DFT results

Crystal	Space group	Method	Mean Zr–neighbor distance (11 nearest neighbors) [Å]
Ga₃Ni₃Zr₂Hf	Amm2, no. 38	r2SCAN	2.835
Fe₂TiZr₃As₃	Amm2, no. 38	r2SCAN	2.909
Fe₂Ti₃ZrAs₃	Amm2, no. 38	r2SCAN	2.861